crystal  case  functional  remark  binding energy (positive if bound) relative to 2 separate atoms of interstitial F 5.9 Å into the amorphous SiO2 (Fermi level at the VBM of orthorhombic Hf0.5Zr0.5O2) [eV]
O vacancy with 2 F atoms added near the interface between orthorhombic Hf0.5Zr0.5O2(100) and amorphous SiO2  at a depth of 1.9 Å in amorphous SiO2 from interface 1  HSE06 hybrid DFT  one site in one model; the defect moves or rebonds away from this site; a nearby site is lower; a lower state of another sort isn't counted; not checked against measurements  5.68